Computed values

| formula | case | method | remark | core-level C 1s binding energy (from the vacuum level of the adsorbate-free surface, calibrated to one measured line) [eV] |
|---|---|---|---|---|
| (101) surface of α-cristobalite SiO2 with a single-silanol density of 4.9 nm⁻² | C atom (bonded to 2 H, C and Al; C-C 1.54 Å, C-Al 2.00 Å; one of 2 alike) of intact adsorbed Al(iBu)3, coverage 0.61 × 10¹⁴ cm⁻² | PBEsol ΔSCF on r²SCAN+rVV10 geometries | its lab check passed, but had no case like this | 288.44 |